Simulation summary

## AuSb4 (P21/c)
r²SCAN+rVV10 results
ω_p: 3.72 eV
square root of the mean-square Fermi velocity: 6.53 ×10⁵ m/s
product of electrical resistivity ρ and carrier mean free path λ: 25.3 ×10⁻¹⁶ Ω m²
ħω_p,min: 3.60 eV
Drude plasma energy (maximum over directions): 3.80 eV
electrical resistivity times electron mean free path (ρ·λ) for transport along the best axis: 23.6 ×10⁻¹⁶ Ω m²

## K2PaI8 (C2/m)
r²SCAN+rVV10 results
ω_p: 1.94 eV
square root of the mean-square Fermi velocity: 5.30 ×10⁵ m/s
product of electrical resistivity ρ and carrier mean free path λ: 143 ×10⁻¹⁶ Ω m²
ħω_p,min: 0.01 eV
Drude plasma energy (maximum over directions): 3.36 eV
electrical resistivity times electron mean free path (ρ·λ) for transport along the best axis: 47.6 ×10⁻¹⁶ Ω m²

## ε-diiron carbide (P-31m)
r²SCAN results
ω_p: 3.48 eV
square root of the mean-square Fermi velocity: 2.83 ×10⁵ m/s
product of electrical resistivity ρ and carrier mean free path λ: 12.5 ×10⁻¹⁶ Ω m²
ħω_p,min: 3.31 eV
Drude plasma energy (maximum over directions): 3.81 eV
electrical resistivity times electron mean free path (ρ·λ) for transport along the best axis: 10.5 ×10⁻¹⁶ Ω m²

## Sc2Pd4InSn (R-3m)
r²SCAN results
ω_p: 4.76 eV
square root of the mean-square Fermi velocity: 5.70 ×10⁵ m/s
product of electrical resistivity ρ and carrier mean free path λ: 13.0 ×10⁻¹⁶ Ω m²
ħω_p,min: 4.41 eV
Drude plasma energy (maximum over directions): 4.92 eV
electrical resistivity times electron mean free path (ρ·λ) for transport along the best axis: 12.1 ×10⁻¹⁶ Ω m²